Computed values

PBE0 run on tetragonal CsPb2Cl5, external pressure of 3 GPa finished: computed lowest direct bandgap = 5.598 eV
LAK run on Sb4S3Te3, 2D slab finished: computed lowest direct bandgap = 1.216 eV
DFT-LDA run on CdPbO2 (space group P4mm), on the lattice of CdSnO2 finished: computed lowest direct bandgap = 1.337 eV
GLLB-SC run on In2GaP3 (space group Cm, #8), (001) in-plane biaxial strain of -1% finished: computed lowest direct bandgap = 1.812 eV
GW (G0W0 from PBE) run on CdI2-type NiO2, (0001) in-plane biaxial strain of +1.5%, no out-of-plane cell relaxation finished: computed lowest direct bandgap = 1.700 eV
r2SCAN+rVV10 run on AgAuClI (space group Pmm2, #25) finished: computed lowest direct bandgap = 0.409 eV
DFT (PBE) run on Sb4SSe2Te3, 2D slab finished: computed lowest direct bandgap = 0.949 eV
vdW-DF-cx run on Sr2PbMgNb2O9 (space group P-3m1), at 10 GPa finished: computed lowest direct bandgap = 3.092 eV
optB88-vdW run on ZrPtS4 (space group C2/m, #12), (100) in-plane biaxial strain of -0.75% finished: computed lowest direct bandgap = 0.728 eV
GW (G0W0 from PBE) run on InAlO3 (space group P63/mmc, #194), (0001) in-plane biaxial strain of +1%, no out-of-plane cell relaxation finished: computed lowest direct bandgap = 4.207 eV
HSE06 hybrid DFT run on KLiTaNbO6 (space group R3, #146) finished: computed lowest direct bandgap = 4.089 eV
HSE06@PBE run on W2MoO9 (space group P-3m1, #164) finished: computed lowest direct bandgap = 2.152 eV
DFT-LDA run on SbGaS2Te (space group Imm2, #44) (remark: doubtful: the gap is so narrow that the bands may be crossed or inverted) finished: computed lowest direct bandgap = 0.128 eV
DFT-LDA run on ScCu2GaO4 (space group P-3m1), +0.8% uniaxial strain along [0001] finished: computed lowest direct bandgap = 1.528 eV
PBE0 run on Ca2NH (space group P-3m1, #164), -1% uniaxial deformation along [0001] finished: computed lowest direct bandgap = 3.457 eV
r2SCAN meta-GGA run on Si3GeN4SeO (space group P1, #1), (100) in-plane biaxial strain of +1.5% finished: computed lowest direct bandgap = 4.179 eV